wurtzite AlN (P63mc), Be on Al's site next to Ca on Al's site, in its lowest form at each charge by DD-r2SCAN (remark: not checked against measurements) -> defect relaxation volume in charge state -1 at EF = E_VBM 7.5 Å3, relaxation volume for q = -1, EF at the CBM 0.5 Å3, slope of defect formation energy vs. (001) biaxial tensile strain, charge state -1, Fermi level at VBM -287 meV/%, strain derivative of the defect formation energy for uniaxial stress along [100] (tensile strain positive), charge state -1, EF at the VBM, minimum over defect orientations -116 meV/%, formation energy change per unit tensile strain under [100] uniaxial stress, highest value over orientations, q = -1, EF at the valence band maximum -92 meV/%
m-zirconium oxide, Cl_O–Y_Zr center, lowest formation energy configuration for each q by hybrid DFT (HSE06) (remark: not checked against measurements) -> defect relaxation volume in charge state -1 at EF = E_VBM 11.4 Å3, relaxation volume for q = -1, EF at the CBM 12.0 Å3
4H-carborundum, Ti_Si–H_i center, lowest formation energy configuration for each q by hybrid DFT (HSE06) (remark: not checked against measurements) -> defect relaxation volume in charge state -1 at EF = E_VBM 7.8 Å3, relaxation volume for q = -1, EF at the CBM 7.5 Å3, slope of defect formation energy vs. (001) biaxial tensile strain, charge state -1, Fermi level at VBM -192 meV/%, strain derivative of the defect formation energy for uniaxial stress along [100] (tensile strain positive), charge state -1, EF at the VBM, minimum over defect orientations -77 meV/%, formation energy change per unit tensile strain under [100] uniaxial stress, highest value over orientations, q = -1, EF at the valence band maximum -75 meV/%
monoclinic hafnium dioxide, Sc_Hf–Sc_Hf center, lowest formation energy configuration for each q by DFT (r2SCAN) (remark: the pair may not be bound; not checked against measurements) -> defect relaxation volume in charge state -2 at EF = E_VBM 2.8 Å3, relaxation volume for q = -2, EF at the CBM 1.1 Å3, slope of defect formation energy vs. (001) biaxial tensile strain, charge state -2, Fermi level at VBM -71 meV/%, dE^f/dε under [100] uniaxial tension, charge state -2, EF = EV -91 meV/%
cubic scandium(III) oxide, N_O–H_i center, lowest formation energy configuration for each q by DFT (r2SCAN) (remark: the pair may not be bound; not checked against measurements) -> defect relaxation volume in charge state +3 at EF = E_VBM 9.9 Å3, relaxation volume for q = +3, EF at the CBM 13.8 Å3
β-gallia (C2/m), Be_Ga–Li_Ga center, lowest formation energy configuration for each q by DD-r2SCAN (remark: not checked against measurements) -> relaxation volume in charge state 0 -0.9 Å3